When tetragonal TiPt7Ge2 in I4/mmm is calculated with r2SCAN (remark: metallic, and in good metals electrons carry most of the heat), the bulk over shear modulus is 2.96, the longitudinal sound speed is 4.39 km/s, the transverse sound speed is 2.12 km/s, the mean sound speed is 2.38 km/s, the Debye temperature is 281 K and the minimum lattice thermal conductivity is 0.76 W/(m K).
We ran r²SCAN+rVV10 shifted to the HSE06 gap on orthorhombic K2BeSiSe4 in Fddd and found that its refractive index at 589 nm (along a) is 2.23, its refractive index at 589 nm (along b) is 2.13 and its refractive index at 589 nm (along c) is 2.10.
When monoclinic MnNbTe4 in P2/m is calculated with r²SCAN+rVV10, the sizes of spin moments (with spin-orbit coupling, Mn) is 3.83 μB, the sizes of spin moments (with spin-orbit coupling, Nb) is 0.70 μB and the net spin moment (with spin-orbit coupling) is 4.24 μB per formula unit.
We ran r²SCAN shifted to the HSE06 gap on monoclinic AgPdAs2O7 in C2 and found that its refractive index at 589 nm (at 3° from c) is 2.55, its refractive index at 589 nm (along b) is 2.73 and its refractive index at 589 nm (nearly perpendicular to the bc plane) is 3.11.